DFT results

r2SCAN+rVV10 predicts that tetragonal HfO2 in P42/nmc with Mg at 3.12% of the cation sites, compensating O vacancies at 1.56% and non-compensating O vacancies at 3.12% of the O sites (zero pressure, one Hf31MgO61 SQS) (remark: the tetragonal cell is distorted, and is tetragonal only on average; the atoms moved further after the cell was relaxed, which leaves some stress) has a mean Bader charge of Mg of 1.77 e, a mean Bader charge of Hf of 2.65 e and a mean Bader charge of O of -1.38 e.
ωB97M-V/SMD//B3LYP-D4 predicts that the intermediate in the aqueous oxidation of the Si-H bond of Si(SiH3)(OH)2-H (a cluster model of silicon) by H2SO5 (3 further explicit waters, etchant at 1 mol/L, its parts already together, multistep oxidation; at this point: adduct) has a Si-H Wiberg bond order (bond to the leaving group) of 0.88, an intrinsic atomic orbital charge on the central Si of 1.17 e and an intrinsic atomic orbital charge on the leaving H of -0.17 e.
r2SCAN+rVV10 gives the reaction Si-O + HCl → Si-Cl + H-O of one molecule with one Si-O bond in B-doped silica glass with B/Si = 4/15 (simulated as Si30B8O72) (at a typical Si–O–Si linkage of 130°, breaking bond 1.62 Å, target Si bonded to 4 O, leaving O to 2 Si) (remark: the glass is a bond-switching model) a zero-point correction to the energy of the molecule beside the bond before it reacts (relative to the free gas and the empty glass) of 0.07 eV and a zero-point correction to the reaction energy (from the free gas and the empty glass) of 0.15 eV.
GGA-PBEsol predicts that Pd diffusion along the Σ7 (21-30)[0001] symmetric tilt grain boundary in hcp Ru (remark: the same calculation in r2SCAN missed its lab check; may depend on the cell's width) has an activation energy in the easiest direction minus the bulk's of -2.09 eV and an activation energy in the easiest direction minus the bulk's, plus the segregation energy of -2.85 eV.
rev-vdW-DF2//r2SCAN+rVV10 predicts that the reaction La(CH3COO)3* + 3 H* (on O) → La vacancy holding 3 H + La(CH3COO)3(g) at a top La atom (originally bonded to 6 O) on bare (0001) surface of hexagonal La2O3 (1.20 nm² surface cell) (remark: not checked against measurements; a state may be metastable) has a desorption energy of the etch product of 4.20 eV.
PBEsol ΔSCF on r2SCAN+rVV10 geometries predicts that an O atom (in C3H8O3V; bonded to C and V) of the adsorbed product of the step O-VO(OiPr)2* + H2O → O-VO(OH)(OiPr)* + iPrOH (earlier: VO(OiPr)3 binds at O-H and loses OiPr as iPrOH) on α-cristobalite SiO2(101) with 4.9 single silanols per nm² (coverage 0.61 per nm²) (remark: not checked against measurements; the product may have lower forms) has a core-level O 1s binding-energy shift (relative to O bonded to C and V in gaseous VO(OiPr)3) of 0.66 eV.
GGA-PBEsol gives Cl substituting for Si at the Σ9 (221)[1-10] symmetric tilt grain boundary of fluorite CoSi2 (solute concentration per unit boundary area: 0.79 nm⁻²) (remark: not checked against measurements) a segregation energy from the same sort of site in bulk CoSi2 (negative if bound) (most stable site) of -0.82 eV.
rev-vdW-DF2 predicts that the band of the bend of CH bonded to two C and Ru (the 6th highest in wavenumber of 6 such; 3 modes per cell) at the reacting site after the step RuCp2 → Ru(C5H5)* + C5H5* on bare Ta(110) (1.2 nm² cell) (remark: such values missed their lab check in r2SCAN+rVV10; the product may have lower forms) has a harmonic wavenumber (intensity-weighted mean) of 754 cm-1.
ωB97M-V/SMD//B3LYP-D4 predicts that the aqueous oxidation of the Si-Si bond of SiF3-SiF3 (a cluster model of silicon) by HO2⁻ (3 further explicit waters, etchant at 1 mol/L, multistep oxidation) (remark: this method missed its lab check) has an electronic energy of the reactant complex relative to the separated reactants of -34.1 kJ/mol, an electronic energy of the first transition state relative to the separated reactants (Si-O forms) of -29.4 kJ/mol, an electronic energy of the first intermediate relative to the separated reactants (adduct) of -171.5 kJ/mol, an electronic energy of the second transition state relative to the separated reactants (Si-O forms) of -165.8 kJ/mol, an electronic energy of the second intermediate relative to the separated reactants (adduct) of -177.3 kJ/mol and an electronic energy of the third transition state relative to the separated reactants (Si-O forms, Si-Si breaks, O-O breaks and 3 H transfers) of -141.2 kJ/mol.
r2SCAN+rVV10 on r2SCAN geometries gives an added Y atom in a-Si:H (H content 10 at.%) (charge q = +1, average of all cells) (remark: not checked against measurements; a learned potential made the glass; a saddle is unconfirmed; the glass settles at the lowest site, which raises the barrier) a barrier to migrate 10 Å from its lowest site of 2.26 eV.
r²SCAN predicts that a free-standing (100) nanofilm (thickness 1.28 nm) of nickel monosilicide (Pnma) (conduction along [001] at 300 K, slab of 20 atomic layers cleaved to leave Si 0.87 Å above the underlying Ni plane on each face, ordered array of 5.4 H adatoms per nm² on the upper face) (remark: not checked against measurements) has a ballistic conductance per width of 4.38 G₀/nm, a ballistic conductance per cross-sectional area of 0.265 ×10¹⁵ S/m², a ratio to the bulk's ballistic conductance per area of 0.528, a ratio to the bulk's conductivity (at the same constant relaxation time) of 0.331 and a ratio to the clean film's ballistic conductance (along the same crystal direction) of 0.694.
r²SCAN predicts that an O atom (bonded to 1 In, 1 Ga and 2 Zn; 3.14 Å from the defect) at interstitial H (charge -1; as H on metal; nearest metals Zn at 1.6 Å, Ga at 1.8 Å, In at 3.1 Å, In at 3.3 Å and In at 3.3 Å) in amorphous In-Ga-Zn oxide (In:Ga:Zn = 3:1:1) (remark: not checked against measurements; a learned potential made the glass; usually not the lowest form at this charge; without the cell's charged background, about 0.2 eV higher per unit of positive charge; with the core hole its sign may differ) has an initial-state O 1s binding-energy shift (relative to its element's mean in the defect-free film) of 0.37 eV and an initial-state O 1s binding-energy shift (relative to the same atom without the defect) of -0.02 eV.
PBEsol ΔSCF on r2SCAN+rVV10 geometries gives a C atom (bonded to 2 H, C and Al; one of 3 alike) of intact adsorbed Al(iBu)3 on hydroxylated α-Al2O3(0001) surface with 15.3 bridging OH groups per nm² (coverage = 0.73/nm2) (remark: not checked against measurements) a core-level C 1s binding-energy shift (relative to C bonded to 2 H, C and Al in gaseous Al(iBu)3) of -1.62 eV.
PBEsol on HSE06 geometries predicts that Sr on Hf's site next to Ti on Hf's site in HfZrO4 (Pc) (polar orthorhombic phase, Hf and Zr in alternate (001) planes, charge -1, spin 1/2, about C1 symmetry, nucleus: Hf with 7 O at 2.03 to 2.27 Å, 2.08 Å from the atom with the most spin) (remark: this charge is never the stable one) has a net spin on the atom (in its Voronoi cell) of -0.010 electrons.
PBEsol at r2SCAN's lattice gives the C_P–P_In complex in indium phosphide (charge -1, C3v symmetry, local vibrational mode: the highest of 6, mainly a stretch of P-C) a harmonic wavenumber (64-site cell, one k-point) of 699 cm-1.
HISS gives O vacancy with added Cl near the amorphous HfO2/amorphous InGaZnO4 interface (a-HfO2 side of interface 1, d = 5.7 Å) (remark: one site in one model; a lower structure may be missing; the passivant doesn't stay bonded at the defect; includes a wider rearrangement of the stack; its depth differs with its charge; not checked against measurements) a binding energy (positive if bound) relative to a free Cl atom (Fermi level at the VBM of amorphous InGaZnO4) of 3.25 eV and a binding energy (positive if bound) relative to a free Cl atom (Fermi level at mid-gap of amorphous InGaZnO4) of 1.47 eV.
PBEsol on r2SCAN geometries predicts that the model's only Ta atom bonded to five N in the electrode in a stack of amorphous Al2O3 between TaN(001) electrodes (remark: atoms' shifts narrowly missed their lab check; one small model of the interface; the stack has a lower, rebuilt form) has an initial-state Ta 4f binding-energy shift (relative to the mean line inside the electrode) of -0.47 eV.
HSE06 ΔSCF on r2SCAN+rVV10 geometries predicts that a surface O atom (bonded to Zr, and to Zr of the adsorbate; 0.3 Å above the adsorbate-free surface's top heavy atom) beside the adsorbed product of the step O-H* + (O)2Zr(C5H5)(NMe2)* → (O)3Zr(C5H5)* + HNMe2 (earlier: ZrCp(NMe2)3 binds at O-H and loses NMe2 as HNMe2, then the grafted group loses NMe2 as HNMe2 to another O-H) on hydroxylated monoclinic ZrO2(-111) surface (4.5 bridging OH/nm²) (coverage = 0.75/nm2) (remark: its lab check passed, but had no case like this; the product may have lower forms) has a core-level O 1s binding energy (from the vacuum level of the adsorbate-free surface, calibrated to one measured line) of 534.16 eV and a core-level O 1s binding-energy shift (relative to the substrate's own line) of -0.47 eV.
HSE gives the Ca_Ga–Sn_Ga complex in β-gallium oxide (C2/m) (ground-state structure at each charge state q) (remark: the supercell may bias an open shell's anisotropy; not checked against measurements) a change in formation energy at a hydrostatic volume change of -1.5% (charge +1, Fermi level at the valence band top) of 304 meV, a change in formation energy at a hydrostatic volume change of +1.5% (charge +1, Fermi level at the valence band top) of -322 meV, a change in formation energy at +2% biaxial strain in the (001) plane (charge +1, Fermi level at the valence band top) of -551 meV, a change in formation energy at -1% strain under uniaxial stress along [100] (charge +1, Fermi level at the valence band top) of 63 meV and a change in formation energy at +1% strain under uniaxial stress along [100] (charge +1, Fermi level at the valence band top) of -60 meV.
LAK on r2SCAN geometries gives an O atom (bonded to 3 In and 1 Zn; 3.21 Å from the defect) at an O vacancy (charge +2; the missing O was bonded to 3 In; nearest metals In at 2.3 Å, In at 2.5 Å, In at 2.8 Å, In at 3.2 Å and In at 3.2 Å) in indium zinc oxide (amorphous, 5 In per 1 Zn) (remark: such values missed their lab check; a learned potential made the glass) a quadrupole coupling C_Q of ¹⁷O of -2.83 MHz.
r2SCAN on r2SCAN+rVV10 geometries predicts that a surface O atom (bonded to Hf, and to Ga of the adsorbate; accepting an H bond from O; level with the adsorbate-free surface's top heavy atom) beside the adsorbed product of the step O-H* + Ga(NMe2)3 → O-Ga(NMe2)2* + HNMe2 on hydroxylated monoclinic HfO2(-111), with 2.3 terminal OH and 2.3 bridging OH per nm² (coverage 0.76 per nm²) (remark: the product may have lower forms) has a Bader charge of O (ground state) of -1.27 e and a Bader charge of O (with the core hole, counting its charge) of -0.76 e.
HSE gives K_Ga in Ga3AlP4 (P-43m) (ordered compound, μi set to the pure elements) (remark: not checked against measurements) a formation energy with Fermi level in mid gap of 4.34 eV, a most stable charge with Fermi level in mid gap of -1 e, a formation energy with Fermi level at valence band top (charge +1) of 4.39 eV, a formation energy with Fermi level at valence band top (charge 0) of 4.65 eV, a formation energy with Fermi level at valence band top (charge -1) of 5.48 eV and a formation energy with Fermi level at valence band top (charge -2) of 6.66 eV.
ωB97M-V/SMD//B3LYP-D4 gives the wet-etch step in which aqueous NH2O⁻ breaks the Si-H bond of SiGe (modeled as the cluster SiH(GeH3)2-H) (with 3 extra explicit water molecules and 1 M etchant, via an associative route) (remark: this method missed its lab check) a Gibbs energy barrier at 25 °C (largest rise from the reactants or any minimum reached first) of 75.0 kJ/mol, a log10 of the Eyring rate per bond in s⁻¹ (25 °C, 1 mol/L of etchant) of -0.3 and a log10 of the second-order Eyring rate constant per bond in L mol⁻¹ s⁻¹ (25 °C, dilute limit) of -0.3.
GGA-PBEsol predicts that Na-substituted perovskite KTaO3 (1 Na on K sites per 8 formula units) (stress-free, space group Pm-3m, pseudocubic axes a ≤ b ≤ c) (remark: the same calculation in r2SCAN+rVV10 missed its lab check; the soft mode is very sensitive to the pseudopotentials) has a soft-mode frequency along a of 66 cm-1, a soft-mode frequency along b of 66 cm-1, a soft-mode frequency along c of 66 cm-1, a soft-mode share of the ionic permittivity along a of 0.91, a soft-mode share of the ionic permittivity along b of 0.91 and a soft-mode share of the ionic permittivity along c of 0.91.
PBEsol on r2SCAN geometries predicts that interstitial C (1.3 Å outside the electrode's outer plane; nearest its centre are C at 0.0 Å, O at 1.3 Å and O at 1.3 Å) in a stack of monoclinic ZrO2(010) between TiN(001) electrodes with 5.5 more O per nm² (remark: atoms' shifts narrowly missed their lab check; one small model of the interface) has an initial-state N 1s binding-energy shift caused by the defect (one atom 3.3 Å from the defect's centre) of 0.06 eV, an initial-state O 1s binding-energy shift caused by the defect (one atom 3.3 Å from the defect's centre) of 0.18 eV, an initial-state O 1s binding-energy shift caused by the defect (one atom 3.4 Å from the defect's centre) of 0.15 eV and an initial-state N 1s binding-energy shift caused by the defect (one atom 3.4 Å from the defect's centre) of 0.19 eV.
HSE predicts that Br_O in rhombohedral yttrium oxyfluoride has a distance from the Br atom to its nearest neighbour, Y (charge 0) of 2.64 Å, a displacement of the Br atom from the lattice site (charge 0) of 0.44 Å, a distance from the Br atom to its nearest neighbour, Y (charge -1) of 2.64 Å and a displacement of the Br atom from the lattice site (charge -1) of 0.45 Å.
DD-r2SCAN predicts that O_Sb in gallium antimonide (total spin moment of 0 μB in the +1 charge state and 1 μB in the 0 charge state) (remark: one charge is never the lowest (negative U); such barriers missed their lab check, and real ones can be far lower) has a classical capture barrier from the configuration-coordinate curves (electron capture at charge +1) of 0.09 eV, a Marcus capture barrier (electron capture at charge +1) of 0.00 eV and a Marcus capture barrier (hole capture at charge 0) of 0.02 eV.
r2SCAN+rVV10 predicts that one H2O molecule in amorphous GeSe (at one cell's lowest site, centred 2.92 Å from the nearest atom of the undisturbed glass, closest contact H to Se 2.56 Å) (remark: not checked against measurements; a learned potential made the glass) has a solution energy (from the free gas, negative if bound) of -0.54 eV and a zero-point correction to the solution energy of 0.06 eV.
r2SCAN with half a core hole predicts that an O atom (neighbours Ga at 1.90 Å (which has 4 O), Zn at 2.01 Å (4 O), Zn at 2.06 Å (4 O), Zn at 2.12 Å (4 O)) in amorphous Ga-Zn oxide (Ga:Zn = 1:1) (defect-free, quenched sample 8, 1 eV broadening, energy scale calibrated to ZnO's measured peak) (remark: not checked against measurements; a learned potential made the glass) has a peak cross-section of the O K-edge absorption (1st of 2 peaks) of 1.64 Mb and a peak cross-section of the O K-edge absorption (2nd of 2 peaks) of 1.03 Mb.
LAK with a full core hole on r2SCAN geometries gives an O atom (neighbours Ga at 1.88 Å (which has 5 O), Zn at 1.90 Å (4 O), In at 2.27 Å (5 O), Zn at 2.28 Å (5 O)) in a-In–Ga–Zn–O with cation ratio In:Ga:Zn = 2:3:1 (quenched structure 1, no defects, broadening of 1 eV, energy axis shifted so the ZnO peak matches experiment) (remark: such values missed their lab check; a learned potential made the glass) an onset of the O K-edge absorption (where the cross-section reaches 0.25 Mb) of 531.70 eV, a centroid of the O K-edge absorption (over 528 to 548 eV) of 538.49 eV, a peak energy of the O K-edge absorption (1st of 3 peaks) of 534.8 eV, a peak energy of the O K-edge absorption (2nd of 3 peaks) of 537.3 eV and a peak energy of the O K-edge absorption (3rd of 3 peaks) of 540.2 eV.
HSE06 ΔSCF on r2SCAN+rVV10 geometries gives a Zn atom (bonded to 2 C, and to Ge of the surface) of intact adsorbed ZnEt2 on clean p(2×2)-reconstructed Si0.5Ge0.5(100) surface with asymmetric dimers (coverage = 0.82/nm2) (remark: not checked against measurements; one random arrangement of the alloy; at best metastable, as a reacted form is lower) a core-level Zn 2p3/2 binding-energy shift (relative to Zn bonded to 2 C in gaseous ZnEt2) of -2.16 eV.
PBE0-D3(BJ)/SMD//B3LYP-D4 with 12 explicit outer waters predicts that the aqueous equilibrium [Sr(C2O4)(H2O)6] ⇌ [Sr(C2O4)(OH)(H2O)5]⁻ + H⁺ (ligand, in any protonation state: oxalate) (remark: the same calculation in ωB97M-V/SMD missed its lab check; the method's mean absolute error on like measurements is 2.2 log units) has a pKa at 25 °C of 11.5.